NaGdTi2O6 (Cmc21) / a learned potential, harmonic, on a structure that the potential relaxed and DFT didn't / frequency of the softest zone-centre optic mode with a machine-learning interatomic potential (negative when imaginary) -157 1/cm / MLIP highest zone-center phonon frequency without the non-analytical correction 852 1/cm / minimum phonon frequency over cell-doubling q-points with a machine-learned interatomic potential (negative values denote imaginary frequencies) -125 1/cm / frequency of the most unstable phonon mode with a machine-learned interatomic potential (negative, or 0 if all modes are stable) -157 1/cm / maximum phonon frequency (machine-learning potential) 852 1/cm
triclinic TiNi7Li3O11 (P1, No. 1) / r²SCAN / mass density 5.62 g/cm3 / energy relative to competing phases 24 meV/atom